DFT results

tetragonal VTi4H10 (space group I4/m, tetragonal) by r²SCAN → unscreened free-carrier plasma energy ħω_p 2.72 eV, smallest principal Drude plasma energy ħω_p 2.62 eV, lowest plasmon energy 12.57 eV, negative of the ratio of the real to the imaginary part of the permittivity at 633 nm 0.20, solar absorptance at zero transmittance 44 %, T_vis of a 10 nm film 29 %
tetragonal Pd2PbO4 (space group I4_1/a, tetragonal) by r²SCAN → reflectance at 450 nm 28 %, reflectance at 550 nm 45 %, reflectance at 633 nm 43 %, reflectance at 650 nm 43 %
Mg4Rh7Sb6 (space group Im-3m) by r²SCAN → elastic tensor component C11 226 GPa, elastic tensor component C12 81.5 GPa, elastic tensor component C44 63.4 GPa
rhombohedral UDy3K3S8 (space group R-3m, rhombohedral) by r2SCAN+rVV10 → average volume per atom 27.2 Å³/atom
monoclinic Pd3MnV (space group C2/c, monoclinic) by r²SCAN → ⟨V_Bader⟩(V) 10.8 Å³, ⟨V_Bader⟩(Mn) 11.4 Å³, ⟨V_Bader⟩(Pd) 17.0 Å³
rhombohedral TiGeO3 (space group R-3, rhombohedral) by r2SCAN+U+rVV10 → elastic tensor component C11 217 GPa, elastic tensor component C12 64.7 GPa, elastic tensor component C13 11.6 GPa, elastic tensor component C33 29.4 GPa, elastic tensor component C44 7.9 GPa, elastic tensor component C14 0.6 GPa
NbV4W5 (space group P4/mmm) by r²SCAN → average volume per atom 14.9 Å³/atom
tetragonal Pd2CaGeSi (space group P4/nmm, tetragonal) by r²SCAN → average volume per atom 18.1 Å³/atom
KLiPuBr5 (space group C2/c) by r2SCAN+rVV10 shifted to the HSE06 gap → absorption threshold for vertical transitions at α = 1 μm⁻¹ 3.63 eV, calculated E_onset − Eg 0.31 eV, absorption threshold for vertical transitions at α = 10 μm⁻¹ 5.76 eV, direct-transition absorption coefficient α(589 nm) 0.00 per μm, ideal solar cell efficiency η (thickness L = 0.5 μm, direct absorption) 1.0 %
hexagonal Fe3V2Ge (space group P6_3/mmc, hexagonal) by r²SCAN → plasma frequency 2.18 eV, root-mean-square Fermi velocity 1.60 ×10⁵ m/s, product of electrical resistivity ρ and carrier mean free path λ 17.9 ×10⁻¹⁶ Ω m², minimum unscreened plasma frequency 2.07 eV, highest plasma frequency ωp in any direction 2.24 eV, electrical resistivity times electron mean free path (ρ·λ) for transport along the best axis 17.7 ×10⁻¹⁶ Ω m²
rhombohedral Sn2ZnCa4 (space group R-3m, rhombohedral) by r²SCAN → nearest-neighbour Ca–Zn distance 3.23 Å, nearest-neighbour Ca–Sn distance 3.25 Å
triclinic PbNa2P2O7 (space group P-1, triclinic) by r²SCAN → elastic tensor component C45 4.4 GPa, elastic tensor component C46 -0.2 GPa, elastic tensor component C56 13.4 GPa
rhombohedral Pd3CuSe6 (space group R3, rhombohedral) by r²SCAN → elastic tensor component C11 140 GPa, elastic tensor component C12 81.7 GPa, elastic tensor component C13 81.6 GPa, elastic tensor component C33 107 GPa, elastic tensor component C44 25.4 GPa, elastic tensor component C14 2.1 GPa
C3H8ON2 (space group P21212) by r2SCAN+rVV10 → calculated minimum direct band gap 5.11 eV
tetragonal VMg6CaO8 (space group P4/mmm, tetragonal) by r2SCAN+U → average volume per atom 10.1 Å³/atom
trigonal NbTaMgBa3O9 (space group P3m1, trigonal) by r²SCAN → magnesium electric field gradient (Vzz) -0.119 ×10²¹ V/m², Mg-site field-gradient asymmetry parameter 0.00, absolute value of eQV_zz/h at the magnesium nucleus 0.571 MHz, highest pure quadrupole resonance frequency of magnesium 0.171 MHz, tantalum electric field gradient (Vzz) 2.62 ×10²¹ V/m², Ta-site field-gradient asymmetry parameter 0.00